crystal  space group  method  electron effective mass [m0]
tetragonal CdZn4SSe4  I-4m2, no. 119  HSE12  0.14